Computed values

r2SCAN on HSE06 geometries run on α-quartz SiO2 in No. 154, interstitial platinum atom, charge +1, spin 1/2, about C2 symmetry, nucleus: O with 2 Si at 1.67 Å and 1 Pt at 2.05 Å, 2.05 Å from the atom with the most spin, mean of 2 alike finished: nuclear quadrupole coupling constant of ¹⁷O = 5.85 MHz, spin-up minus spin-down electron count in the atom's Voronoi cell = 0.020 electrons
HSE06 on r2SCAN geometries run on amorphous In-Ga-O with In:Ga = 3:1, O atom (bonded to 2 In and 1 Ga; 3.58 Å from the defect) at interstitial H (charge -1; as a hydroxyl; nearest metals Ga at 2.4 Å, Ga at 2.5 Å, In at 2.7 Å, Ga at 2.8 Å and In at 3.0 Å) (remark: such values missed their lab check; a learned potential made the glass; it may ionize in a larger cell; metals trap two of the electrons, and in HSE06 such forms are almost never as stable as charge +1; includes a lasting rearrangement of the glass) finished: C_Q(¹⁷O) = 3.75 MHz
LAK + Landauer transport run on B-decorated Σ3(110) twist GB in bcc-Mo, interstitial, 4.75 solute atoms/nm² (remark: the same calculation in r2SCAN missed its lab check on pure metals' clean boundaries; may not be converged) finished: impurity-induced excess boundary resistance (resistance × area) = 0.229 fΩ m², Sharvin-corrected specific resistance = 1.02 fΩ m², R̄ = 53.2 %, Landauer G/A = 0.5208 ×10¹⁵ S/m²
transition-state theory on HSE06-D3(BJ)//r2SCAN+rVV10 run on H–Si(110) (every top-layer Si singly H-terminated), reaction Si-H* + MoO2Cl2 → Si-(MoO2Cl2·H)*, lateral cell area 1.25 nm², under 10 Pa of gas (remark: r2SCAN+rVV10 missed its lab check on sticking probabilities; with estimated vibrations) finished: Arrhenius activation energy referenced to the adsorbed state at 250 °C = 0.79 eV, base-10 logarithm of the unimolecular rate constant from the adsorbed state in s⁻¹ at 250 °C = 4.2, common logarithm of the rate coefficient for the reverse process (per second) at 250 °C = 2.8, log10 of the site-normalized forward reaction rate in s⁻¹ at 250 °C, treating the reaction as irreversible = -4.1
LAK ΔSCF on r2SCAN geometries run on melt-quenched amorphous InGaZnO4 (quench rate 3 K/ps), O atom (neighbours Ga at 1.90 Å (which has 4 O), Ga at 2.06 Å (5 O), In at 2.17 Å (5 O), In at 2.27 Å (5 O); 3.26 Å from the defect) at an O vacancy (charge +2; the missing O was bonded to 1 In, 1 Ga and 2 Zn; nearest metals Zn at 2.1 Å, Zn at 2.2 Å, Ga at 2.2 Å, In at 2.3 Å and Ga at 2.9 Å) (remark: not checked against measurements; a learned potential made the glass; without the cell's charged background, about 0.2 eV higher per unit of positive charge) finished: ΔEB(O 1s) with respect to the pristine-film O average = 0.53 eV
scalar-relativistic CCSD(T) run on isolated neutral Ca–Y atom pair, lowest electronic state found, relative to the separated-atom limit (remark: not checked against measurements) finished: interaction energy at a separation of 1.5 Å = 22.56 eV, interaction energy at a separation of 1.6 Å = 16.07 eV, interaction energy at a separation of 1.8 Å = 8.477 eV, interaction energy at a separation of 2 Å = 4.734 eV, interaction energy at a separation of 2.6 Å = 0.959 eV, interaction energy at a separation of 2.8 Å = 0.489 eV
harmonic transition-state theory on RPBE//rev-vdW-DF2 run on dissociation of adsorbed H2 into 2 H adatoms on the Si-terminated NiSi2(111) surface finished: decadic logarithm of the forward rate coefficient in s⁻¹ at 200 °C = 0.6, decadic logarithm of the forward rate coefficient in s⁻¹ at 300 °C = 2.1, decadic logarithm of the forward rate coefficient in s⁻¹ at 400 °C = 3.1, log10 of the reverse rate constant in s⁻¹ at 300 °C, per site at unit coverages = 1.9, log10 of the reaction probability per gas-surface collision at 300 °C = -9.7
PBEsol ΔSCF on r2SCAN geometries run on corundum (Al2O3), hydrogen–carbon defect pair (H(i)–C(O)), charge -1, atom: Al with 5 O at 1.87 to 2.09 Å and 1 C at 1.88 Å, 1.9 Å from the defect (remark: such values missed their lab check, which had only other elements) finished: Al 2p XPS chemical shift relative to the defect-free host = -1.50 eV
DFT (r2SCAN) run on amorphous In-Zn-O with In:Zn = 1:1, In atom (neighbours O at 2.09, 2.17, 2.21 and 2.26 Å; nearest metal Zn at 3.01 Å; 2.01 Å from the defect) with the most spin in its sphere at an O vacancy (charge +1; the missing O was bonded to 2 In and 1 Zn; nearest metals In at 2.0 Å, Zn at 2.1 Å, In at 2.2 Å, In at 3.1 Å and In at 3.3 Å) (remark: a learned potential made the glass; it may ionize in a larger cell; this form is never the stable one in HSE06) finished: s-orbital spin population in the atom's PAW sphere = 0.105 electrons, on-site p spin magnetisation within the PAW radius = 0.081 electrons, d contribution to the atomic spin moment inside the PAW sphere = 0.002 electrons
r2SCAN+rVV10 run on amorphous HfO2 with 6.7 OH per nm², reaction O-H* + MoO2Cl2 → O-MoO2Cl* + HCl at a full inhibitor layer of butanethiol (bound by BuSH + OH* → C4H9S* + H2O; 3.3 per nm²), 1.19 nm² cell (remark: not checked against measurements; one patch of a glass that a learned potential made; the top may be a constrained point on the way into the layer) finished: TS energy relative to separated reactants = -0.27 eV, ΔETS = ETS(with inhibitor) − ETS(without inhibitor), best site on each surface = 0.84 eV
harmonic transition-state theory on r2SCAN+rVV10//rev-vdW-DF2 run on the reaction CH3OH* + O* → CH3O* + OH* on Ru(0001) precovered with 11.8 O per nm², 1.02 nm² cell (remark: the same calculation in rev-vdW-DF2 missed its lab check on clean surfaces' barriers) finished: lg(kf/s⁻¹) at 200 °C, site-normalised, unit coverages = 7.5, lg(kf/s⁻¹) at 300 °C, site-normalised, unit coverages = 8.4, lg(kf/s⁻¹) at 400 °C, site-normalised, unit coverages = 9.0, log10 of the reverse rate constant in s⁻¹ at 300 °C, per site at unit coverages = 8.4
optB88-vdW//r2SCAN+rVV10 run on w-CoO(0001) with a bridging OH density of 5.7 × 10¹⁴ cm⁻² (Co native oxide model), reaction HfCl4 → HfCl3* + Cl* at a full inhibitor layer of acetylacetone (enol) (bound by Hacac + OH* → C5H7O2* + H2O; 2.8 per nm²), cell footprint 1.40 nm² (remark: not checked against measurements; other bonds change too; this method nearly closes the oxide's gap) finished: reaction energy to the adsorbed products, relative to the separated reactants = -2.50 eV
DFT (r2SCAN) run on •C≡Si3 center with H added close to the SiO2/4H-SiC{0001} interface of model 3, in the 4H-SiC, 0.9 Å away from interface 2 with SiO2, C face (000-1) (remark: one site in one model; a lower structure may be missing; the same calculation in HSE06 missed its lab check) finished: binding energy with respect to atomic H (positive = exothermic binding), q = 0 → 0 = 4.41 eV, hydrogen binding energy referenced to the isolated atom (εF = E_VBM of 4H-SiC, positive if favorable) = 4.41 eV, E_bind(H) (isolated-atom reference, exothermic positive, EF at midgap of 4H-SiC) = 4.41 eV, binding energy relative to an isolated H atom with the Fermi level at the conduction band minimum of 4H-SiC (positive = bound) = 3.12 eV
DFT (r2SCAN) run on rock salt AlN with compensating vacancies on 2.08% of the cation sites and compensating vacancies on 2.08% of the N sites, fully relaxed Al47N47 supercell finished: a-axis length = 4.045 Å
DFT-PBEsol run on layered hexagonal AlN doped with 27.1 cat% Sc, held flat, zero stress, one Al35Sc13N48 special quasirandom structure (SQS) finished: a-axis length = 3.410 Å, c-axis lattice constant = 4.245 Å
DFT (r2SCAN) run on amorphous phase of In-Ga-Zn-O with 1:1:2 cation stoichiometry, O atom (neighbours Zn at 1.93 Å (which has 4 O), In at 2.09 Å (6 O), In at 2.22 Å (6 O); 3.24 Å from the defect) at an O vacancy (charge +1; the missing O was bonded to 1 In and 2 Zn; nearest metals Zn at 1.9 Å, In at 2.0 Å, Zn at 2.4 Å, Zn at 2.8 Å and In at 3.4 Å) (remark: a learned potential made the glass; this form is never the stable one in HSE06) finished: s-orbital spin population in the atom's PAW sphere = 0.005 electrons, on-site p spin magnetisation within the PAW radius = 0.059 electrons